DFT results

[HSE06] wz-Zn0.67Mg0.33O with Ga and compensating vacancies on 8.33% and 4.17% of the cation lattice sites, respectively, 0 GPa, Zn26Mg16Ga4O48 quasirandom supercell, single configuration (remark: not checked against measurements): longitudinal bulk acoustic wave velocity along the c axis, open circuit = 6.40 km s⁻¹
[PBEsol] wz-GaN:Li,Zr with 8.33% Li and 16.7% Zr as percentages of all cation sites, 0 GPa, Ga36Zr8Li4N48 quasirandom supercell, single configuration (remark: not checked against measurements): longitudinal bulk acoustic wave velocity along the c axis, open circuit = 6.71 km s⁻¹
[HSE06] wz-ZnO with Sc and compensating vacancies on 8.33% and 4.17% of the cation lattice sites, respectively, 0 GPa, Zn42Sc4O48 quasirandom supercell, single configuration (remark: not checked against measurements): longitudinal bulk acoustic wave velocity along the c axis, open circuit = 5.67 km s⁻¹
[r²SCAN+rVV10] wurtzite AlN with In on 8.33% of the cation sites and Gd on 8.33% of the cation sites, stress-free, one quasi-random Al40In4Gd4N48 cell: longitudinal bulk acoustic wave velocity along the c axis, open circuit = 9.01 km s⁻¹